Calculated properties

- aluminum nitride [P63mc], ordered alloy with Si substituting for 1 of 8 N atoms, wurtzite-type, uncharged Al8N7Si cell in space group P3m1, [0001] tensile loading with all other stresses relaxed to zero: r²SCAN total magnetization per 16-atom cell under 0% tensile strain 0.85 μ_B, total magnetization per 16-atom cell under 1% tensile strain 0.81 μ_B, total magnetization per 16-atom cell under 2.5% tensile strain 0.75 μ_B, total magnetization per 16-atom cell under 5% tensile strain 0.69 μ_B, total magnetization per 16-atom cell under 7.5% tensile strain 0.65 μ_B, total magnetization per 16-atom cell under 8.8% tensile strain 0.63 μ_B
- gallium(III) arsenide [F-43m], ordered alloy with Mn substituting for 1 of 8 Ga atoms, Ga7MnAs8 (F-43m), uncharged cell, pure shear stress on (111) along [11-2], other stresses zero: r²SCAN net magnetisation per cell of 16 atoms at 17.5% shear deformation 4.03 μ_B, net magnetisation per cell of 16 atoms at 21% shear deformation 4.06 μ_B, net magnetisation per cell of 16 atoms at 24.5% shear deformation 4.09 μ_B, net magnetisation per cell of 16 atoms at 28% shear deformation 4.1 μ_B, net magnetisation per cell of 16 atoms at 31.5% shear deformation 4.1 μ_B, net magnetisation per cell of 16 atoms at 33.3% shear deformation 4.09 μ_B